Computed values

formula, system, theory, kinetic energy of Ni along the surface normal at t = 119.49 fs [eV], kinetic energy of Ni along the surface normal at t = 159.71 fs [eV]
adsorbate-free Ni(111), "recoil ejection of Ni from the surface, primary knock-on atom: outermost Ni with 9 Ni–Ni bonds to the surface, 6.479 eV along the outward normal, 0.62 nm² simulation cell, 0 K, one trajectory", r2SCAN molecular dynamics, 0.73, 0.42